DFT results

HSE06 on r2SCAN geometries run on amorphous oxide with a metal composition of In:Ga:Zn = 1:3:2, Zn atom (bonded to 4 O; 3.52 Å from the defect) at interstitial H (charge +1; as a hydroxyl; nearest metals Zn at 2.5 Å, Zn at 2.5 Å, In at 2.6 Å, In at 2.7 Å and In at 2.8 Å) (remark: such values missed their lab check; a learned potential made the glass) finished: C_Q(⁶⁷Zn) = 35.0 MHz
HSE06 on r2SCAN geometries run on amorphous oxide with a metal composition of In:Ga:Zn = 1:2:1, Zn atom (bonded to 4 O; 2.40 Å from the defect) at interstitial H (charge -1; as a hydroxyl; nearest metals Zn at 2.3 Å, Zn at 2.4 Å, Zn at 2.6 Å, Ga at 2.8 Å and Ga at 3.5 Å) (remark: such values missed their lab check; a learned potential made the glass; metals trap two of the electrons, and in HSE06 such forms are almost never as stable as charge +1; includes a lasting rearrangement of the glass; the sign means little, as η is near 1) finished: C_Q(⁶⁷Zn) = -21.4 MHz
HSE06 on r2SCAN geometries run on amorphous ternary oxide containing gallium and zinc in a mole ratio of 1 to 5, Zn atom (bonded to 4 O; 2.67 Å from the defect) at interstitial H (charge +1; as a hydroxyl; nearest metals Zn at 2.5 Å, Zn at 2.6 Å, Zn at 2.6 Å, Zn at 2.7 Å and Zn at 2.7 Å) (remark: such values missed their lab check; a learned potential made the glass; includes a lasting rearrangement of the glass) finished: C_Q(⁶⁷Zn) = 26.3 MHz
LAK on r2SCAN geometries run on amorphous ternary oxide containing indium and zinc in a mole ratio of 1 to 2, Zn atom (bonded to 4 O; 3.35 Å from the defect) at an O vacancy (charge +2; the missing O was bonded to 1 In and 3 Zn; nearest metals Zn at 2.0 Å, Zn at 2.1 Å, Zn at 2.5 Å, In at 2.8 Å and In at 2.9 Å) (remark: such values missed their lab check; a learned potential made the glass; includes a lasting rearrangement of the glass) finished: C_Q(⁶⁷Zn) = 13.0 MHz
r2SCAN run on amorphous ternary oxide containing gallium and zinc in a mole ratio of 1 to 1, Zn atom (bonded to 3 O and 1 H; to 4 O without the defect; 1.83 Å from the defect) at an O vacancy holding one H (charge +1; as H on metal; the missing O was bonded to 1 Ga and 3 Zn; nearest metals Zn at 1.9 Å, Zn at 1.9 Å, Ga at 2.0 Å, Zn at 2.4 Å and Zn at 3.7 Å) (remark: such values missed their lab check; a learned potential made the glass) finished: C_Q(⁶⁷Zn) = 24.9 MHz, electric field gradient asymmetry parameter = 0.85
LAK on r2SCAN geometries run on amorphous Ga-Zn oxide (Ga:Zn = 1:2), Zn atom (bonded to 4 O; to 5 O without the defect; 3.69 Å from the defect) at an O vacancy with one H 2.1 Å away (charge +1; as H on metal; the missing O was bonded to 3 Ga; the metals nearest to the vacant site are Ga at 1.9 Å, Ga at 2.2 Å, Ga at 2.4 Å, Zn at 2.6 Å and Zn at 2.7 Å) (remark: such values missed their lab check; a learned potential made the glass) finished: C_Q(⁶⁷Zn) = 16.9 MHz
HSE06 on r2SCAN geometries run on amorphous ternary oxide containing indium and zinc in a mole ratio of 1 to 5, Zn atom (bonded to 4 O; 2.71 Å from the defect) at interstitial H (charge -1; as H on metal; nearest metals Zn at 1.7 Å, Zn at 1.8 Å, Zn at 2.2 Å, Zn at 2.7 Å and Zn at 2.7 Å) (remark: such values missed their lab check; a learned potential made the glass; usually not the lowest form at this charge) finished: C_Q(⁶⁷Zn) = 21.7 MHz
LAK on r2SCAN geometries run on amorphous oxide with a metal composition of In:Ga:Zn = 1:3:6, Zn atom (bonded to 4 O; 3.07 Å from the defect) at interstitial H (charge +1; as a hydroxyl; nearest metals Zn at 2.3 Å, Zn at 2.4 Å, Ga at 2.5 Å, Zn at 2.6 Å and Ga at 2.7 Å) (remark: such values missed their lab check; a learned potential made the glass) finished: C_Q(⁶⁷Zn) = -15.9 MHz
r2SCAN with semicore states run on amorphous ternary oxide containing indium and zinc in a mole ratio of 2 to 1, Zn atom (bonded to 4 O at 1.97 to 2.01 Å), defect-free quenched configuration #6 (remark: such values missed their lab check; a learned potential made the glass) finished: C_Q(⁶⁷Zn) = -16.2 MHz
HSE06 on r2SCAN geometries run on amorphous oxide with a metal composition of In:Ga:Zn = 2:1:3, Zn atom (bonded to 4 O; 3.79 Å from the defect) at an O vacancy with one H 2.2 Å away (charge -1; as H on metal; the missing O was bonded to 1 Ga and 2 Zn; the metals nearest to the vacant site are In at 1.6 Å, In at 1.8 Å, Ga at 2.5 Å, Zn at 2.6 Å and Zn at 3.2 Å) (remark: such values missed their lab check; a learned potential made the glass; the structure isn't a minimum in HSE06; metals trap two of the electrons, and in HSE06 such forms are almost never as stable as charge +1; includes a lasting rearrangement of the glass) finished: C_Q(⁶⁷Zn) = 28.2 MHz
r2SCAN run on amorphous ternary oxide containing indium and zinc in a mole ratio of 1 to 3, Zn atom (bonded to 4 O; 2.76 Å from the defect) at an O vacancy holding one H (charge -1; as H on metal; the missing O was bonded to 2 In and 2 Zn; nearest metals Zn at 1.9 Å, In at 1.9 Å, Zn at 2.1 Å, In at 2.4 Å and Zn at 2.7 Å) (remark: such values missed their lab check; a learned potential made the glass; it may ionize in a larger cell; metals trap two of the electrons, and in HSE06 such forms are almost never as stable as charge +1) finished: C_Q(⁶⁷Zn) = 7.2 MHz, electric field gradient asymmetry parameter = 0.25
HSE06 on r2SCAN geometries run on amorphous phase of InGaZnO4 (3 K/ps quench), Zn atom (bonded to 4 O; 2.40 Å from the defect) at interstitial H (charge +1; as a hydroxyl; nearest metals Zn at 2.3 Å, Zn at 2.4 Å, Zn at 2.5 Å, Ga at 2.6 Å and In at 2.9 Å) (remark: such values missed their lab check; a learned potential made the glass; includes a lasting rearrangement of the glass) finished: C_Q(⁶⁷Zn) = 17.2 MHz
HSE06 on r2SCAN geometries run on amorphous ternary oxide containing indium and zinc in a mole ratio of 5 to 1, Zn atom (neighbours O at 1.95, 2.00 and 2.07 Å; H at 1.65 Å; nearest metal In at 3.10 Å; 1.65 Å from the defect) at an O vacancy holding two H (charge 0; as two H on metals; the missing O was bonded to 2 In and 1 Zn; nearest metals Zn at 2.0 Å, In at 2.2 Å, In at 2.5 Å, Zn at 2.7 Å and In at 3.5 Å) (remark: such values missed their lab check; a learned potential made the glass; includes a lasting rearrangement of the glass) finished: C_Q(⁶⁷Zn) = 13.4 MHz, electric field gradient asymmetry parameter = 0.40
LAK on r2SCAN geometries run on amorphous oxide with a metal composition of In:Ga:Zn = 5:1:6, Zn atom (bonded to 5 O; 3.88 Å from the defect) at an O vacancy with one H 2.6 Å away (charge -1; as H on metal; the missing O was bonded to 2 In and 2 Zn; the metals nearest to the vacant site are In at 1.6 Å, In at 1.9 Å, Zn at 2.6 Å, Zn at 2.7 Å and Zn at 2.9 Å) (remark: such values missed their lab check; a learned potential made the glass; it may ionize in a larger cell; metals trap two of the electrons, and in HSE06 such forms are almost never as stable as charge +1) finished: C_Q(⁶⁷Zn) = -13.9 MHz
LAK on r2SCAN geometries run on amorphous ternary oxide containing gallium and zinc in a mole ratio of 2 to 1, Zn atom (bonded to 4 O; 3.00 Å from the defect) at an O vacancy with one H 2.2 Å away (charge -1; as H on metal; the missing O was bonded to 2 Ga and 1 Zn; the metals nearest to the vacant site are Ga at 1.2 Å, Zn at 1.9 Å, Ga at 2.4 Å, Ga at 2.7 Å and Zn at 3.1 Å) (remark: such values missed their lab check; a learned potential made the glass; metals trap two of the electrons) finished: C_Q(⁶⁷Zn) = -17.1 MHz
HSE06 on r2SCAN geometries run on amorphous oxide with a metal composition of In:Ga:Zn = 1:1:2, Zn atom (bonded to 4 O; 3.50 Å from the defect) at interstitial H (charge -1; as a hydroxyl; nearest metals Ga at 2.3 Å, Zn at 2.4 Å, In at 3.0 Å, Ga at 3.1 Å and In at 3.1 Å) (remark: such values missed their lab check; a learned potential made the glass; it may ionize in a larger cell; metals trap two of the electrons, and in HSE06 such forms are almost never as stable as charge +1) finished: C_Q(⁶⁷Zn) = -14.7 MHz
r2SCAN run on amorphous In-Ga-Zn oxide (In:Ga:Zn = 3:1:1), Zn atom (bonded to 4 O; 3.97 Å from the defect) at interstitial H (charge -1; as H on metal; nearest metals In at 1.7 Å, Ga at 2.4 Å, Ga at 2.9 Å, In at 2.9 Å and In at 3.2 Å) (remark: such values missed their lab check; a learned potential made the glass; usually not the lowest form at this charge; the sign means little, as η is near 1) finished: C_Q(⁶⁷Zn) = 15.2 MHz, electric field gradient asymmetry parameter = 0.93
LAK on r2SCAN geometries run on amorphous oxide with a metal composition of In:Ga:Zn = 2:3:1, Zn atom (bonded to 4 O at 1.91 to 1.99 Å), defect-free quenched configuration #4 (remark: such values missed their lab check; a learned potential made the glass) finished: C_Q(⁶⁷Zn) = 5.0 MHz